First-principles data

formula; space group; system; method; remark; result; experiment
amorphous InGaZnO4 with a low mass density of 5.24 g cm⁻³; -; "O atom (bonded to 1 In and 2 Zn; 3.07 Å from the defect) at an O vacancy holding one H (charge +1; as H on metal; the missing O was bonded to 2 Ga and 1 Zn; nearest metals Ga at 1.8 Å, Zn at 2.0 Å, Ga at 2.7 Å, Zn at 3.1 Å and Zn at 3.6 Å)"; LAK on r2SCAN geometries; "such values missed their lab check; a learned potential made the glass"; ¹⁷O quadrupolar coupling constant C_Q 3.44 MHz; -
amorphous SiO2 with 4.1 OH per nm²; -; "reaction O-H* + MoO2Cl2 → O-MoO2Cl* + HCl at a full inhibitor layer of bis(dimethylamino)dimethylsilane (bound by SiMe2(NMe2)2 + H* → SiC4H12N* + C2H7N; 2.1 per nm²), less one molecule per cell,, 1.45 nm² cell"; r2SCAN+rVV10; "an unconfirmed saddle; one patch of a glass that a learned potential made; the reference layer relaxed to a lower form; the slab has a lower form"; "H–Cl distance between the reacting atoms in the transition state 1.53 Å; Mo–O distance between the reacting atoms in the transition state 2.04 Å; O–H distance between the reacting atoms in the transition state 1.22 Å; Mo–Cl distance between the reacting atoms in the transition state 3.26 Å"; -
gas-phase dissociative ionization e⁻ + SnMe2(OH) → SnMe2⁺ + OH + 2 e⁻; -; -; r2SCAN-D4//ωB97X-D3(BJ); not checked against measurements; thermodynamic threshold (T = 0 K) 10.48 eV; -
tetragonal CaRh2Ge2; I4/mmm; -; r2SCAN; not checked against measurements; "electron-phonon interaction constant lambda 0.213; λtr along the a axis 0.221; c-axis transport electron–phonon coupling constant 0.214; logarithmic mean phonon energy, ω_log 17.5 meV"; -
hydroxylated (-111) surface of monoclinic ZrO2, with 4.5 bridging OH groups per nm²; -; "reaction O-H* + Ru(tmm)(CO)3 → O-Ru(CO)3(tmm·H)* (Ru(tmm)(CO)3 = tricarbonyl(trimethylenemethane)ruthenium) at a full inhibitor layer of butanethiol (bound by BuSH + OH* → C4H9S* + H2O; 3.0 per nm²), 1.33 nm² cell, gas at 10 Pa"; transition-state theory on r2SCAN+rVV10; "not checked against measurements; with estimated vibrations"; "log10 of the forward prefactor in s⁻¹ at 250 °C, with the adsorbed state as the initial state 13.2; log10 of the first-order rate constant for reaction of the adsorbed species, in s⁻¹, at 250 °C 0.0"; -
gaseous RuF2(CO)2⁻; -; doublet, anion of: dicarbonyldifluororuthenium; ωB97X-D3(BJ); -; "ZPE correction 0.558 eV; lowest harmonic wavenumber ν̃_min 56 cm^-1; ω_max (harmonic) 2084 cm^-1"; -
wurtzite AlN; -; Zr interstitial (Zr_i), in the lowest form on its migration path; HSE06; not checked against measurements; "lowest of the three principal elastic dipole components, charge +2, Fermi level pinned to the VBM (positive = lattice dilation) 22.9 eV; intermediate principal double-force moment of the defect (elastic dipole, positive = expansive), charge +2, Fermi level at the top of the valence band 23.6 eV; largest eigenvalue of the defect force-dipole tensor at charge +2, with the Fermi level at the valence band edge (positive when the defect expands the lattice) 42.9 eV"; -
bare TiN(100); -; "reaction Mo(C6H6)2 → C12H11Mo* + H* (by C-H scission, on the surface's metal atoms) at a full inhibitor layer of aniline (bound by aniline → C6H6N* + ½ H2; 4.5 per nm²), 1.78 nm² cell"; rev-vdW-DF2//r2SCAN+rVV10; "not checked against measurements; a spectator ligand has slipped on or left its metal"; barrier height measured from the adsorbed state 4.39 eV; -
Mo(110), with half a layer of O in threefold hollows (2×1); -; reaction H2 → H* + H* (with one H going to the surface's O), 1.12 nm² cell, gas at 10 Pa; transition-state theory on r2SCAN+rVV10; "this method missed its lab check on barriers; with estimated vibrations"; "log10 of the forward prefactor in s⁻¹ at 250 °C, with the adsorbed state as the initial state 12.9; log10 of the first-order rate constant for reaction of the adsorbed species, in s⁻¹, at 250 °C 6.8"; -
free-standing puckered SnS ML with C at one S site; -; -; HSE06; not checked against measurements; formation energy when neutral (from graphite and α-S) 4.67 eV; -
rock-salt MgO with 2 Be for Mg in 16 formula units; -; one quasi-random cell, (111) film clamped to the lattice of NbN, space group P1, pseudocubic axes a ≤ b ≤ c; LDA; "the same calculation in r2SCAN+rVV10 missed its lab check; r2SCAN+rVV10 missed a lab check of how strain shifts anatase's soft mode"; "wavenumber of the soft transverse optical phonon polarised along a 393 cm^-1; ω_soft (E ∥ b) 371 cm^-1; soft-mode frequency (E ∥ c) 168 cm^-1; fraction of the a-axis ionic permittivity due to the soft mode 0.08; soft-mode fraction of the ionic dielectric constant along b 0.06; Δε_soft/ε_ion along c 0.08"; -
gas-phase reaction Al(CH3)2Cp → Al(CH2)Cp + CH4; -; -; PBE0-D3(BJ); not checked against measurements; "298 K enthalpy of reaction 232.5 kJ/mol; reaction entropy change, ΔSr, at 298 K and 1 bar 135 J/(mol K)"; -
Zn; P63/mmc; (0001) surface, 19.7 Å slab, relaxed in the 1×1 cell, cut between atomic planes 2.46 Å apart; r2SCAN; -; WF 4.20 eV; Zn (hcp, P63/mmc): work function = 4.33 eV (photoelectric)
gas-phase reaction SiCl3(CH2CH2CH3) + Si(OH)2(OSiH3)2 → Si(OH)(OSiH3)2(OSiCl2(CH2CH2CH3)) + HCl; -; "second reactant: a molecular model of a geminal silanol; surface modeled: silica"; PW6B95-D3(BJ)//ωB97X-D3(BJ); not checked against measurements; H(products) − H(reactants) at 298 K -47.0 kJ/mol; -
clean (0001) facet of Ru; -; "reaction [C2H5O]* + RuCp2 → C5H5* + [C2H5O]Ru(C5H5) (RuCp2 = bis(cyclopentadienyl)ruthenium) at a full inhibitor layer of ethanol (bound by EtOH → C2H5O* + ½ H2; 5.7 per nm²), less one molecule per cell,, 1.57 nm² cell"; r2SCAN+rVV10; "not checked against measurements; a lower path may exist; an inhibitor lifts off the surface, over an unknown barrier; from a constrained structure, not a true saddle"; "apparent barrier (transition state vs. separated reactants) 1.19 eV; barrier height measured from the adsorbed state 1.85 eV"; -
hexagonal HfNiAl; P-62m; r2SCAN structure; PBEsol; -; "areal ballistic conductance for transport normal to the (0001) plane 0.594 ×10¹⁵ S/m²; areal ballistic conductance for transport normal to the (10-10) plane 0.126 ×10¹⁵ S/m²; areal ballistic conductance for transport normal to the (11-20) plane 0.125 ×10¹⁵ S/m²; areal ballistic conductance for transport normal to the (10-11) plane 0.520 ×10¹⁵ S/m²"; -